Computed values

1. GeSnO3 (R3m): r²SCAN modulus of rigidity (Hill average) 55.40 GPa, Young's modulus E in the Hill approximation 144.5 GPa, elastic modulus C11 245.3 GPa, elastic modulus C12 128.1 GPa, elastic modulus C13 67.54 GPa
2. YCoF5 (C2/c): PET-OMat-S (machine-learned potential) modulus of rigidity (Hill average) 33.09 GPa, Young's modulus E in the Hill approximation 88.13 GPa, Hill-averaged Poisson ratio 0.332, longitudinal wave velocity of the polycrystalline aggregate 5.851 km/s, shear sound speed (polycrystalline) 2.936 km/s, elastic Debye temperature θ_D 397.5 K
3. ZnInPTe (R3m), on the lattice of ZnInPSe: MACE-MPA-0+D3(BJ) (machine-learned potential) modulus of rigidity (Hill average) 16.48 GPa, Young's modulus E in the Hill approximation 46.72 GPa, elastic modulus C11 129.8 GPa, elastic modulus C12 86.45 GPa, elastic modulus C13 67.77 GPa, elastic modulus C33 146.8 GPa
4. Sr4CaO5 (I4/m): MACE-MPA-0 (machine-learned potential) modulus of rigidity (Hill average) 58.85 GPa, Young's modulus E in the Hill approximation 144.3 GPa, elastic modulus C11 169.1 GPa, elastic modulus C12 48.56 GPa, elastic modulus C13 46.25 GPa, elastic modulus C33 170.7 GPa
5. TiNi7 (P-6m2): MEAM (force field) modulus of rigidity (Hill average) 73.98 GPa, Young's modulus E in the Hill approximation 193.4 GPa, elastic modulus C11 259.9 GPa, elastic modulus C12 130.5 GPa, elastic modulus C13 105.9 GPa, elastic modulus C33 300.6 GPa
6. V3Cr3Ge2 (Pmm2): PET-OMat-S (machine-learned potential) modulus of rigidity (Hill average) 107.3 GPa, Young's modulus E in the Hill approximation 272.9 GPa, Hill-averaged Poisson ratio 0.272, longitudinal wave velocity of the polycrystalline aggregate 6.789 km/s, shear sound speed (polycrystalline) 3.802 km/s, elastic Debye temperature θ_D 540.1 K
7. CsBrF2 (R-3m): SevenNet-l3i5 (machine-learned potential) (remark: doubtful: it relaxed to a cell whose proportions differ from the given one's by over 8%) modulus of rigidity (Hill average) 1.73 GPa, Young's modulus E in the Hill approximation 4.81 GPa, elastic modulus C11 14.20 GPa, elastic modulus C12 8.29 GPa, elastic modulus C13 5.19 GPa, elastic modulus C33 7.48 GPa
8. Li2Y2SiS6 (Cc): GGA-PBEsol modulus of rigidity (Hill average) 15.87 GPa, Young's modulus E in the Hill approximation 42.25 GPa, Hill-averaged Poisson ratio 0.331, longitudinal wave velocity of the polycrystalline aggregate 4.639 km/s, shear sound speed (polycrystalline) 2.333 km/s
9. In4GaAs4Bi (R3m): PET-OMAD-S (machine-learned potential) modulus of rigidity (Hill average) 23.54 GPa, Young's modulus E in the Hill approximation 61.01 GPa, elastic modulus C11 86.60 GPa, elastic modulus C12 34.38 GPa, elastic modulus C13 28.42 GPa, elastic modulus C33 93.48 GPa
10. KRuAlH6 (P312): MACE-MPA-0 (machine-learned potential) modulus of rigidity (Hill average) 18.60 GPa, Young's modulus E in the Hill approximation 49.21 GPa, elastic modulus C11 144.2 GPa, elastic modulus C12 55.18 GPa, elastic modulus C13 24.44 GPa, elastic modulus C33 34.71 GPa
11. C5H8Cl8V2O5 (P2_1/c): PET-OMat-S+D3(BJ) (machine-learned potential) modulus of rigidity (Hill average) 7.33 GPa, Young's modulus E in the Hill approximation 17.45 GPa, Hill-averaged Poisson ratio 0.191
12. Sr3Ga3Ge2NbO14 (P321): MACE-MPA-0 (machine-learned potential) modulus of rigidity (Hill average) 39.89 GPa, Young's modulus E in the Hill approximation 103.7 GPa, elastic modulus C11 125.4 GPa, elastic modulus C12 57.64 GPa, elastic modulus C13 60.63 GPa, elastic modulus C33 176.2 GPa
13. AlAsO4 (C222_1), on the lattice of GaAsO4: GGA-PBEsol modulus of rigidity (Hill average) 22.35 GPa, Young's modulus E in the Hill approximation 44.13 GPa, Hill-averaged Poisson ratio -0.013, longitudinal wave velocity of the polycrystalline aggregate 3.802 km/s, shear sound speed (polycrystalline) 2.705 km/s
14. KBiSTe (Cm): PET-OMAD-S+D3(BJ) (machine-learned potential) modulus of rigidity (Hill average) 13.91 GPa, Young's modulus E in the Hill approximation 35.68 GPa, frequency of the highest optical mode at Γ in the computed cell 250.6 1/cm, energy difference ΔE with respect to the R3m arrangement having 33% dissimilar-atom pairs 90.67 meV atom⁻¹, Hill-averaged Poisson ratio 0.282, longitudinal wave velocity of the polycrystalline aggregate 2.840 km/s
15. Zr2CdN (Cmcm): MACE-MPA-0 (machine-learned potential) modulus of rigidity (Hill average) 70.10 GPa, Young's modulus E in the Hill approximation 176.9 GPa, Hill-averaged Poisson ratio 0.262, longitudinal wave velocity of the polycrystalline aggregate 5.401 km/s, shear sound speed (polycrystalline) 3.069 km/s, elastic Debye temperature θ_D 393.3 K
16. TaCo3Al2 (P4/mmm): MACE-MPA-0 (machine-learned potential) modulus of rigidity (Hill average) 88.39 GPa, Young's modulus E in the Hill approximation 230.6 GPa, elastic modulus C11 297.7 GPa, elastic modulus C12 128.1 GPa, elastic modulus C13 154.2 GPa, elastic modulus C33 298.8 GPa
17. KSbTe2 (R3m), on the lattice of RbSbTe2: PET-OMat-S (machine-learned potential) modulus of rigidity (Hill average) 10.81 GPa, Young's modulus E in the Hill approximation 27.48 GPa, elastic modulus C11 37.98 GPa, elastic modulus C12 12.58 GPa, elastic modulus C13 11.38 GPa, elastic modulus C33 33.98 GPa
18. CoPt3Pd4 (C2/m): EAM (force field) modulus of rigidity (Hill average) 69.11 GPa, Young's modulus E in the Hill approximation 190.4 GPa, Hill-averaged Poisson ratio 0.378, longitudinal wave velocity of the polycrystalline aggregate 4.756 km/s, shear sound speed (polycrystalline) 2.109 km/s, elastic Debye temperature θ_D 292.0 K
19. Hf2NiSi2 (C2/m): PET-OMat-S (machine-learned potential) modulus of rigidity (Hill average) 95.61 GPa, Young's modulus E in the Hill approximation 240.6 GPa, Hill-averaged Poisson ratio 0.258, longitudinal wave velocity of the polycrystalline aggregate 5.410 km/s, shear sound speed (polycrystalline) 3.088 km/s, elastic Debye temperature θ_D 408.6 K
20. YSc2Ga2N5 (R3m): PET-OMAD-S (machine-learned potential) modulus of rigidity (Hill average) 79.48 GPa, Young's modulus E in the Hill approximation 209.8 GPa, elastic modulus C11 362.0 GPa, elastic modulus C12 135.2 GPa, elastic modulus C13 93.89 GPa, elastic modulus C33 377.5 GPa
21. Ba2Lu2O5 (C2/m): MACE-MPA-0 (machine-learned potential) modulus of rigidity (Hill average) 27.13 GPa, Young's modulus E in the Hill approximation 69.43 GPa, Hill-averaged Poisson ratio 0.280, longitudinal wave velocity of the polycrystalline aggregate 3.536 km/s, shear sound speed (polycrystalline) 1.956 km/s, elastic Debye temperature θ_D 246.1 K
22. RbLiTeBr4Cl2 (C2), on the lattice of CsLiTeBr4Cl2: GGA-PBEsol modulus of rigidity (Hill average) 3.75 GPa, Young's modulus E in the Hill approximation 9.78 GPa, Hill-averaged Poisson ratio 0.305, longitudinal wave velocity of the polycrystalline aggregate 2.059 km/s, shear sound speed (polycrystalline) 1.090 km/s
23. ordered CaS0.25Se0.75 (Cmmm): r²SCAN modulus of rigidity (Hill average) 37.64 GPa, Young's modulus E in the Hill approximation 91.69 GPa, Hill-averaged Poisson ratio 0.218, longitudinal wave velocity of the polycrystalline aggregate 5.463 km/s, shear sound speed (polycrystalline) 3.280 km/s
24. CoAlSn (Pnma): PET-OMat-S (machine-learned potential) modulus of rigidity (Hill average) 56.56 GPa, Young's modulus E in the Hill approximation 142.2 GPa, Hill-averaged Poisson ratio 0.257, longitudinal wave velocity of the polycrystalline aggregate 5.075 km/s, shear sound speed (polycrystalline) 2.901 km/s, elastic Debye temperature θ_D 374.3 K